amorphous Ga-Zn oxide (Ga:Zn = 5:1), O atom (bonded to 2 Ga and 1 Zn at 1.79 to 1.97 Å) (the higher in coupling of 2 such), defect-free, quenched sample 3 by r2SCAN meta-GGA (remark: such values missed their lab check; a learned potential made the glass) -> C_Q(¹⁷O) 5.62 MHz, EFG asymmetry parameter η 0.61